DFT results

compound & space group & system & method & threshold energy for strong absorption (10 per micrometer) [eV] & reflectance at 589 nm [%] & n at 589 nm & k at 589 nm & n at 193 nm & k at 193 nm \\
\hline
Ga4Al4P5As3 & Pmm2 & at a pressure of 2 GPa & PBEsol+D3(BJ) & 2.688 & 33.00 & 3.698 & 0.078 & 1.286 & 2.843 \\